formula; symmetry; functional; result
Ca4DyO10B3; Cm; r2SCAN meta-GGA; elastic constant (C46) 5.1 GPa
gadolinium rhodium gallium germanide (Gd2RhGa4Ge2); I4/mmm; r2SCAN meta-GGA; "electrons per atom (filled shells, Ga 4s) 1.0; band centre from the Fermi level (filled shells, Ga 4s) -6.83 eV; electrons per atom (filled shells, Ga 4p) 1.9; band centre from the Fermi level (filled shells, Ga 4p) -3.96 eV; electrons per atom (filled shells, Ge 4s) 1.3; band centre from the Fermi level (filled shells, Ge 4s) -8.43 eV"
intermetallic Ni5Zn2Sn; I4/mmm; r2SCAN meta-GGA; "interband ε2 (3 eV) 8.1; interband ε2 (5 eV) 8.5"
intermetallic Sc9HfAl2; P4/mmm; r2SCAN meta-GGA; net magnetic moment 0.00 μB per atom